When HfRuTe in F-43m is calculated with PET-MAD-S 1.6 (machine-learned potential), the volume per atom is 21 Å^3/atom.
When Cd3Zn2Sn in P4/mmm is calculated with hybrid DFT (HSE06) (remark: without LO-TO splitting), the highest-frequency Γ mode without LO–TO splitting is 131 cm^-1.
We ran DFT (PBEsol) on Pb₄SeSn₂Te₅ in P3m1 and found that its unit-cell edge length a is 4.478 Å, its lattice parameter c is 21.95 Å, its theoretical density is 7.770 g cm⁻³ and its average nearest-neighbor distance is 3.144 Å.
When antiperovskite OPbSr₃ in Pm-3m ((110) biaxial strain, ε = +2%) is calculated with DFT (r2SCAN) (remark: without LO-TO splitting), the highest-frequency Γ mode without LO–TO splitting is 239 cm^-1.
When Hf4VS6Se4 in P3m1 (on the lattice of Hf4ZrS6Se4) is calculated with DFT (LDA), the near-Fermi-level density of states (DOS, window half-width ≈ 0.4 eV) is 0.243 states/eV per atom, the spin polarisation of the electronic states near the Fermi level is 66.63 % and the highest spin moment of any atom is 1.201 μB.
When SrVP2O8 in C2/m is calculated with DFT (r2SCAN) (remark: doubtful), the direction-averaged hole mass m_h (harmonic mean) is 3.213 mₑ.
We ran hybrid DFT (HSE06) on HfTa2Nb3C6 in P4/mmm and found that its computed bandgap energy is 0.0 eV.
We ran rMGGAC on MgO₂Zn in P-4m2 (under uniaxial strain of +1% in the [001] direction) and found that its computed bandgap energy is 2.6 eV. As measured, Mg0.5Zn0.5O (alloy) has a band gap of 4.5 eV (film, metastable solid solution).
We ran PBEsol+D3(BJ) on ZnGeO₃ (zinc metagermanate) in R-3c (remark: doubtful: it includes the strain energy of another functional's geometry) and found that its heat of formation is -1.4 eV atom⁻¹.
When Heusler AlNi₂Ta is calculated with hybrid DFT (HSE06), the near-Fermi-level density of states (DOS, window half-width ≈ 0.2 eV) is 0.356 states/eV per atom and the Fermi-surface average of v_F is 5.204 10⁵ m/s.
We ran PET-OMat-S+D3(BJ) (machine-learned potential) on Ca₃GeO₈Sr₃ in C2/m ((001) biaxial strain, ε = +3%) and found that its strain energy is 17.26 meV per atom and its mean in-plane stress σ_∥ (positive = tensile) is 5.563 GPa.
We ran PBEsol+U on NaNdSe2 in R-3m and found that its magnetic moment per atom is 0.8 Bohr magnetons per atom.